Simulation summary

DFT (LDA) predicts that HfZr3CN3 in P3m1 (+1.5% shear strain between [1-100] and [0001]) has an electronic DOS in a window of about ±0.2 eV centered on the Fermi energy of 0.270 states/eV per atom.

revTPSS gives wurtzite CdS in P63mc a formation energy of -0.57 eV/atom. Experiment gives CdS (P63mc) a formation enthalpy of -161.9 kJ/mol (hexagonal).

revPBE predicts that lanthanum niobium oxide (LaNbO4) in No. 115 has a m_h* (harmonic average over directions) of 6.702 m_e.

WC gives lanthanum silver vanadium oxide (LaAgV2O6) in No. 123 a net magnetization of 0.16 μ_B/atom.

DFT-PBE predicts that Ti2VCN2 in No. 164 (-0.8% uniaxial strain parallel to [0001]) (remark: doubtful) has a unit-cell edge length a of 3.000 Å, a lattice constant c of 7.266 Å, a mass per unit volume of 5.475 g cm⁻³, an average nearest-neighbour interatomic distance of 2.106 Å, a minimum first-shell coordination distance d_min of Ti of 2.127 Å and a maximum distance from Ti to its first-shell neighbors of 2.131 Å.

MACE-MPA-0 (machine-learned potential) predicts that intermetallic LaBi2 in No. 64 has a formation energy of -0.74 eV/atom.

LDA (VWN) gives intermetallic NbNiAl2 in No. 119 an electronic DOS in a window of about ±0.2 eV centered on the Fermi energy of 0.844 states/eV per atom and an average Fermi velocity of 2.912 10⁵ m/s.

DFT-PBEsol gives ordered Sn0.5Si0.5O2 in No. 4 (under 5 GPa) an atomic volume of 11.7 Å3/atom.

DFT (LDA) predicts that Sn4S3Se in Imm2 has an atomic volume of 23.2 Å3/atom.

DFT (LDA) predicts that ScAlN2 in C2/m (+1% biaxial strain in the (001) plane) has a theoretical direct gap E_g,dir of 1.526 eV.

DFT-PBEsol gives BeCe2As2Te in No. 187 (under 4.5 GPa) a volume strain ε_V of -8.549 %.

rev-vdW-DF2 predicts that WMoSe2Te2 in No. 187 (+2% uniaxial strain parallel to [11-20]) has a strain energy E_s of 3.889 meV atom⁻¹ and a σ (uniaxial, tension positive) of 2.705 GPa.

DFT (LDA) predicts that ordered Na0.5Li0.5Cl in No. 123 (remark: without LO-TO splitting) has a highest Γ-point phonon frequency of 264 cm^-1.

DFT-PBEsol gives potassium silver chloride (K2AgCl3) in No. 164 (remark: without LO-TO splitting) a highest Γ-point phonon frequency of 204 cm^-1.

DFT-PBEsol gives intermetallic MoCu5 in No. 182 (remark: doubtful: it includes the strain energy of another functional's geometry) a formation energy of 0.29 eV/atom.

MACE-MPA-0 (machine-learned potential) predicts that tungsten molybdenum oxide (W2MoO9) in No. 65 (+1.5% equibiaxial strain in (100)) has an atomic volume of 16.0 Å3/atom.